formula; case; theory; remark; result
the reaction Ti(N(CH3)2)3(Cp)* → Ti(N(CH3)2)3* + (Cp)* on Si-terminated C54-TiSi2(111) precovered with 3.3 N(CH3)2 per nm²; 1.82 nm² cell; harmonic transition-state theory on optB88-vdW//rev-vdW-DF2; "the same calculation in rev-vdW-DF2 missed its lab check on clean surfaces' barriers; may be too fast, as any rise to the separated fragments isn't counted"; "log10 of the forward rate constant in s⁻¹ (200 °C) -12.5; log10 of the forward rate constant in s⁻¹ (300 °C) -8.3; log10 of the forward rate constant in s⁻¹ (400 °C) -5.4; log10 of the reaction probability per collision from the gas (300 °C, if the layer doesn't block it) -18.8"
the reaction OCHC(C)CHO* → CHC(C)CHO* + O* on Ir(100); -; harmonic transition-state theory on rev-vdW-DF2; this method missed its lab check on barriers; "log10 of the forward rate constant in s⁻¹ (200 °C) -1.3; log10 of the forward rate constant in s⁻¹ (300 °C) 1.4; log10 of the forward rate constant in s⁻¹ (400 °C) 3.2; log10 of the backward rate constant in s⁻¹ (300 °C, per site at unit coverages) 5.9"
chlorine abstraction from adsorbed Al(Me-amd)Cl by the aluminum/ruthenium-terminated (110) face of RuAl to leave Al(Me-amd) and Cl on the surface; Me-amd: N,N'-dimethylacetamidinate; harmonic transition-state theory on RPBE//rev-vdW-DF2; -; "log10 of the forward rate constant in s⁻¹ (200 °C) 13.0; log10 of the forward rate constant in s⁻¹ (300 °C) 13.1; log10 of the forward rate constant in s⁻¹ (400 °C) 13.1; log10 of the backward rate constant in s⁻¹ (300 °C, per site at unit coverages) 10.3"
loss of CH2CHCH2 from Al(CH3CH(CH2)CH3)2(CH2CHCH2)* to give Al(CH3CH(CH2)CH3)2* + CH2CHCH2* on Al-terminated NiAl(100); -; harmonic transition-state theory on rev-vdW-DF2; this method missed its lab check on barriers; "log10 of the forward rate constant in s⁻¹ (200 °C) 9.9; log10 of the forward rate constant in s⁻¹ (300 °C) 10.5; log10 of the forward rate constant in s⁻¹ (400 °C) 10.8; log10 of the backward rate constant in s⁻¹ (300 °C, per site at unit coverages) 5.7; log10 of the reaction probability per collision from the gas (300 °C) 0.0"
surface reaction SiH4_ads → SiH3_ads + H_ads on Rh(211) with 5.6 × 10¹⁴ cm⁻² of preadsorbed Cl; 1.07 nm² cell; harmonic transition-state theory on optB88-vdW//rev-vdW-DF2; "the same calculation in rev-vdW-DF2 missed its lab check on clean surfaces' barriers; an adsorbed state may be short-lived; only a state on top of the layer, and a chemisorbed one may have been missed; it may split as it lands; no saddle, as the path falls straight to the products"; "log10 of the forward rate constant in s⁻¹ (200 °C) 11.3; log10 of the forward rate constant in s⁻¹ (300 °C) 11.2; log10 of the forward rate constant in s⁻¹ (400 °C) 11.2"
Mo(CH2CHCHCH2)3* dissociation to Mo(CH2CHCHCH2)2(CH2CHCHCH)* + H* on CH2CHCHCH2/Mo(110) with 1.7 CH2CHCHCH2 species/nm²; 1.75 nm² cell; harmonic transition-state theory on r²SCAN+rVV10//rev-vdW-DF2; "the same calculation in rev-vdW-DF2 missed its lab check on clean surfaces' barriers; may be too fast, as any rise to the separated fragments isn't counted"; "log10 of the forward rate constant in s⁻¹ (200 °C) 12.2; log10 of the forward rate constant in s⁻¹ (300 °C) 12.4; log10 of the forward rate constant in s⁻¹ (400 °C) 12.5"
the reaction Cu(hfac)(cod)* → Cu(CF3C(O)CC(CF3)O)(cod)* + H* on Al-terminated θ-CuAl2(001) precovered with 21.9 Cu per nm²; 1.83 nm² cell, cod: 1,5-cyclooctadiene, hfac: hexafluoroacetylacetonate; harmonic transition-state theory on RPBE//rev-vdW-DF2; "the surface itself rearranges; the layer rearranges into a lower form than its reference; an adsorbed state may be short-lived; it may split as it lands; the barrier may be far too high, as the path may not begin at the reactant's lowest pose; counts from the reactant's rearranged layer; the top may be too high, as its layer is in a higher form than the reactant's; the layer is metastable; may be too fast, as any rise to the separated fragments isn't counted; the reactant is unbound in this method, so this means little"; "log10 of the forward rate constant in s⁻¹ (200 °C) 0.4; log10 of the forward rate constant in s⁻¹ (300 °C) 2.4; log10 of the forward rate constant in s⁻¹ (400 °C) 3.8"
reaction Co(Me-amd)2* → Co(Me-amd)* + Me-amd* on Si-terminated CoSi2(111) precovered with 2.0 Me-amd per nm²; 1.49 nm² cell, Me-amd: N,N'-dimethylacetamidinate; harmonic transition-state theory on r²SCAN+rVV10//rev-vdW-DF2; "the same calculation in rev-vdW-DF2 missed its lab check on clean surfaces' barriers; the layer rearranges into a higher form than its reference, and a lower one may exist; no saddle was found on the path; may be too fast, as any rise to the separated fragments isn't counted; may be bound too weakly, as this method favours another spin"; "log10 of the forward rate constant in s⁻¹ (200 °C) 12.8; log10 of the forward rate constant in s⁻¹ (300 °C) 12.9; log10 of the forward rate constant in s⁻¹ (400 °C) 12.9; log10 of the reaction probability per collision from the gas (300 °C, if the layer doesn't block it) 0.0"
reaction Ru(cymene)(tmm)* → Ru(tmm)* + cymene* on Ru(0001) precovered with 5.0 H per nm²; 1.59 nm² cell, cymene: p-cymene, tmm: trimethylenemethane; harmonic transition-state theory on RPBE//rev-vdW-DF2; "the search may have missed a lower arrangement of the layer; the saddle is mainly another motion than the bond's breaking; may be too fast, as any rise to the separated fragments isn't counted; the reactant is unbound in this method, so this means little"; "log10 of the forward rate constant in s⁻¹ (200 °C) 5.1; log10 of the forward rate constant in s⁻¹ (300 °C) 6.4; log10 of the forward rate constant in s⁻¹ (400 °C) 7.3"
reaction Ni(Me-amd)2* → Ni(Me-amd)* + Me-amd* on Ni/Si-terminated NiSi(111) precovered with 1.3 Me-amd per nm²; 1.54 nm² cell, Me-amd: N,N'-dimethylacetamidinate; harmonic transition-state theory on optB88-vdW//rev-vdW-DF2; "the same calculation in rev-vdW-DF2 missed its lab check on clean surfaces' barriers; the surface itself rearranges; may be too fast, as any rise to the separated fragments isn't counted"; "log10 of the forward rate constant in s⁻¹ (200 °C) 7.9; log10 of the forward rate constant in s⁻¹ (300 °C) 8.9; log10 of the forward rate constant in s⁻¹ (400 °C) 9.6; log10 of the reaction probability per collision from the gas (300 °C, if the layer doesn't block it) 0.0"
the reaction AlH2(CH2CHCH2)* → AlH(CH2CHCH2)* + H* on Al-terminated Ni2Al3(10-11); -; harmonic transition-state theory on rev-vdW-DF2; "this method missed its lab check on barriers; the barrier may be too low, as DFT didn't follow the whole path"; "log10 of the forward rate constant in s⁻¹ (200 °C) 8.2; log10 of the forward rate constant in s⁻¹ (300 °C) 9.2; log10 of the forward rate constant in s⁻¹ (400 °C) 9.9; log10 of the backward rate constant in s⁻¹ (300 °C, per site at unit coverages) 6.3; log10 of the reaction probability per collision from the gas (300 °C) 0.0"
SiBrI(ads) → SiBr(ads) + I(ads) on tetragonal MoSi2(110) (Mo/Si termination); -; harmonic transition-state theory on r²SCAN+rVV10//rev-vdW-DF2; "the same calculation in rev-vdW-DF2 missed its lab check on barriers; no saddle, as the path falls straight to the products"; "log10 of the forward rate constant in s⁻¹ (200 °C) 11.9; log10 of the forward rate constant in s⁻¹ (300 °C) 12.0; log10 of the forward rate constant in s⁻¹ (400 °C) 12.1; log10 of the backward rate constant in s⁻¹ (300 °C, per site at unit coverages) 10.4"
Si2H6* → 2 SiH3* over Si-precovered, Si-terminated Mo3Si(110) at an extra Si density of 8.9 nm⁻²; 1.35 nm² cell; harmonic transition-state theory on rev-vdW-DF2; this method missed its lab check on clean surfaces' barriers; "log10 of the forward rate constant in s⁻¹ (200 °C) 3.7; log10 of the forward rate constant in s⁻¹ (300 °C) 5.0; log10 of the forward rate constant in s⁻¹ (400 °C) 6.0; log10 of the backward rate constant in s⁻¹ (300 °C, per site at unit coverages) -4.2; log10 of the reaction probability per collision from the gas (300 °C) -6.1"